{"formula": "orthorhombic PdS2", "sg": "Pbca, #61", "case": "neutral palladium vacancy", "xc": "r2SCAN+rVV10", "change of the net moment by a vacancy [μB]": 0.00}